Sr2PbRuO6 in P4/mmm by DFT (r2SCAN) -> DOS near EF (about ±0.2 eV) 0.254 states/eV per atom, spin polarization near EF -74.61 %, largest atomic spin magnetic moment 1.396 Bohr magnetons
ScCo2 in #227 by PBE+rVV10L -> DOS near EF (about ±0.2 eV) 1.116 states/eV per atom, spin polarization near EF -49.50 %, largest atomic spin magnetic moment 1.103 Bohr magnetons
NaGa4 in I4/mmm by DFT (PBEsol) -> DOS near EF (about ±0.2 eV) 0.208 states/eV per atom
zinc-blende FeN in F-43m, at 12 GPa by DFT (r2SCAN) (remark: doubtful) -> DOS near EF (about ±0.2 eV) 0.532 states/eV per atom, average band velocity magnitude at EF 4.181 10⁵ m/s
CoNi in R-3m by DFT (PBEsol) -> DOS near EF (about ±0.2 eV) 1.086 states/eV per atom, average band velocity magnitude at EF 3.414 10⁵ m/s, spin polarization near EF -71.33 %, largest atomic spin magnetic moment 1.599 Bohr magnetons, ΔE (vs. P4/nmm phase) 3.32 meV atom⁻¹ [experiment: CoNi (Fm-3m): ordered moment = 1.8 μB (for Co, neutron diffraction)]
PtGeSeTe in #123 by DFT (r2SCAN) (remark: doubtful) -> DOS near EF (about ±0.2 eV) 0.356 states/eV per atom
HfNiGe2 in Pmn21, +2.4% uniaxial strain along [001] by DFT (PBE) -> DOS near EF (about ±0.2 eV) 0.405 states/eV per atom
CuCoAl in #47, on the lattice of CuRhAl by DFT (r2SCAN) -> DOS near EF (about ±0.2 eV) 0.502 states/eV per atom, average band velocity magnitude at EF 4.692 10⁵ m/s, spin polarization near EF -22.77 %, largest atomic spin magnetic moment 0.698 Bohr magnetons
NbSeTe, 2D sheet, +1% biaxial strain in its plane by DFT (r2SCAN) -> DOS near EF (about ±0.2 eV) 0.951 states/eV per atom, strain energy 2.527 meV atom⁻¹, mean in-plane stress (σxx + σyy)/2 (negative in compression) 1.026 N/m
BaZrTe3 in #194 by DFT (PBE) -> DOS near EF (about ±0.2 eV) 0.393 states/eV per atom
WReO6 in #123, -3% biaxial strain in the (110) plane by DFT (PBE) -> DOS near EF (about ±0.2 eV) 0.160 states/eV per atom, average in-plane stress (tensile positive) -14.64 GPa
full-Heusler FeCo2In, +3% biaxial strain in the (001) plane by DFT (PBE) (remark: doubtful) -> DOS near EF (about ±0.2 eV) 0.454 states/eV per atom, spin polarization near EF -6.46 %
TiTaGe2Si2 in #22 by DFT (r2SCAN) -> DOS near EF (about ±0.2 eV) 0.269 states/eV per atom
Cs2PtAuF6 in #225 by TPSS -> DOS near EF (about ±0.2 eV) 0.179 states/eV per atom
VSnAs2Cl2 in P2/m, at 0.5 GPa by DFT (LDA) -> DOS near EF (about ±0.2 eV) 0.571 states/eV per atom, spin polarization near EF 29.28 %, largest atomic spin magnetic moment 0.489 Bohr magnetons
Ga2Al2PSb3 in #160 by DFT (PBE) -> DOS near EF (about ±0.2 eV) 0.041 states/eV per atom